Simulation summary

TiO2, (110) film, about 10 Å thick, with S for the outermost O by DFT (LDA) => largest on-site spin moment 0.231 μB
TiVO4(100) surface (I-4m2), thickness t = 3.8 Å by MACE-MPA-0 (machine-learned potential) => surface energy γ 0.5 J m⁻²